Calculated properties

formula & space group & method & net magnetic moment [μB per atom] \\
\hline
RbTlSb2Te4 & R-3m & r2SCAN+rVV10 & 0.00 \\
La2ON & R-3m & r2SCAN+rVV10 & 0.00 \\
HfO(SO4) & Cmcm & r2SCAN+D4 & 0.00 \\
cotunnite lead difluoride & - & HSE06 & 0.00 \\
Na$_{4}$MgCr$_{3}$O$_{12}$ & I-4, no. 82 & r²SCAN & 0.00 \\
Ba$_{7}$In$_{2}$SbN$_{2}$ & Cmmm, no. 65 & r2SCAN+rVV10 & 0.08 \\
NaBe$_{2}$(BO$_{3}$)F$_{2}$ (sodium beryllium fluoroborate) & Cc, no. 9 & r2SCAN+rVV10 & 0.00 \\
anti-Th3P4-type La$_{4}$Sb$_{3}$ & - & PBEsol & 0.00 \\
Hg$_{2}$TaOF$_{4}$ & P-1, no. 2 & r2SCAN+rVV10 & 0.00 \\
Mg$_{5}$CuHg$_{3}$ & P-62m, no. 189 & r²SCAN & 0.00 \\
Zr$_{6}$NiBi$_{2}$ & P-62m, no. 189 & r²SCAN & 0.00 \\
KCuBeCl$_{4}$ & I-4, no. 82 & r²SCAN & 0.00 \\